Simulation summary

When IrNiGe (#129) is calculated with SevenNet-0 (machine-learned potential) (remark: doubtful: it relaxed to a cell whose proportions differ from the given one's by over 8%), the C11 is 158.2 GPa, the C12 is 237.4 GPa, the C13 is 146.9 GPa, the C33 is 245.0 GPa and the C44 is -5.29 GPa. We ran GGA-PBEsol on Na3LiH4Se4 (#1) and found that its highest zone-center phonon frequency of the computed cell is 2297 1/cm and its ΔH_mix relative to LiHSe (Cc) and NaHSe (Cc) is 6.901 meV atom⁻¹.